CrGa5Rh6 (010) surface (Cmmm, orthorhombic) / DFT-r2SCAN / workfunction: 4.95 eV
Cd2InPt (21-30) surface (P63/mmc, hexagonal) / RPBE / workfunction: 4.00 eV
Pt2ScSi (110) surface (Cmcm, orthorhombic) / DFT-r2SCAN / workfunction: 3.07 eV
FeRh4Si2 (R-3m), (01-15) surface / DFT-r2SCAN / workfunction: 4.74 eV
RuSb (Pnma), (210) surface / DFT-PBEsol / workfunction: 4.75 eV
CTi2Tl MAX phase (0001) surface / DFT-PBEsol / workfunction: 4.43 eV
bismuth-I (0001) surface / r²SCAN+D4 / workfunction: 4.06 eV [observed: Bi (R-3m): work function 4.22 eV (relatively uncertain, photoemission)]
ZrTi2S (P42/n), (111) surface / DFT-r2SCAN / workfunction: 3.45 eV
N3Sc2Zr (103) surface (Immm, orthorhombic) / DFT-r2SCAN / workfunction: 2.10 eV
Mg2Pd5Sn (Pbam), (201) surface / DFT-r2SCAN / workfunction: 4.46 eV
NiRu (P4/mmm), (201) surface, no spin / DFT-r2SCAN / workfunction: 4.85 eV
Rh3Sn7 (321) surface (Im-3m, cubic) / DFT-r2SCAN / workfunction: 4.47 eV
LuRh3B (Pm-3m), (221) surface / DFT-r2SCAN / workfunction: 4.29 eV
Co5Fe4Ge (101) surface (C2/m, monoclinic) / DFT-r2SCAN / workfunction: 4.85 eV
Sb3SeZr5 (11-22) surface (P63/mcm, hexagonal) / DFT-r2SCAN / workfunction: 3.88 eV
Nb3NiSi3 (001) surface (C2/m, monoclinic), no spin / DFT-PBEsol / workfunction: 4.37 eV